Nb(110) on LiTaO3(10−10) (lithium niobate structure)
functional: r²SCAN+rVV10
interfacial separation: 1.43 Å

MgAl2S4 on WS2
functional: HSE06 with r²SCAN's spin-orbit shift
theoretical bandgap of WS2: 2.044 eV
theoretical bandgap of MgAl2S4: 3.018 eV

Ru(0001)–single-layer WSSe (Se side down) interface
functional: r²SCAN+rVV10
W_ad (unrelaxed): 1.191 J/m2
interfacial spacing: 2.482 Å
contact work function: 5.163 eV
vacuum level change (sheet-covered minus bare surface): -0.203 eV

PdSi on Si(100), with Be segregation
functional: r²SCAN with HSE06 band edges
remark: this method failed its lab check
Schottky barrier Φ_n: 0.63 eV
Schottky barrier Φ_p: 0.49 eV

orthorhombic PdSi(111)/Th3P4-type Th3Sb4(110)
functional: r²SCAN+rVV10 with HSE06 band edges
remark: this method failed a lab check: a barrier's change between two metals on one substrate
Schottky barrier Φ_n: -0.10 eV
Schottky barrier Φ_p: 0.24 eV

β-Ba2TiO4(10-1) on top of cubic SrN2O6(110)
functional: r²SCAN+rVV10
work of separation (WoS): 0.77 J/m2
closest atomic contact across the interface: 2.43 Å
interfacial dipole shift: -1.20 eV

R-3m B6As(01-12) on Pca21 CoAsS(120)
functional: r²SCAN+rVV10
work of separation (WoS): 1.73 J/m2
closest atomic contact across the interface: 1.87 Å
interfacial dipole shift: 0.12 eV

monolayer phosphorene stacked on monolayer ZrNI
functional: r²SCAN+rVV10
interlayer binding energy per unit area: 16.87 meV Å⁻²
interlayer spacing: 3.663 Å
dipole-induced potential step at the interface: 0.117 eV

amorphous Hf0.6Zr0.4O2/4H-SiC
functional: dielectric-dependent PBE0
remark: a learned potential made the glass
theoretical E_g of the dielectric: 5.797 eV

perovskite YScO3(100) on top of orthorhombic HfGeTe4(010)
functional: r²SCAN+rVV10
work of separation (WoS): 0.40 J/m2
closest atomic contact across the interface: 2.54 Å
interfacial dipole shift: -0.31 eV

Ni(111) deposited on rutile-structured ZnF2(110)
functional: r²SCAN+rVV10
remark: this method failed a lab check: a work of adhesion's change between two substrates
interfacial cleavage energy: 0.83 J/m2
effective work of adhesion min(W_sep, 2γ_metal): 0.83 J/m2
wetting angle: 132 °

Au(111) on SiC(11−20) (4H structure)
functional: r²SCAN+rVV10 with HSE06 band edges
Schottky barrier Φ_n: 1.60 eV
measured: Au on SiC (4H): Schottky barrier for electrons = 1.8 eV ((000-1) face, n-type, I-V)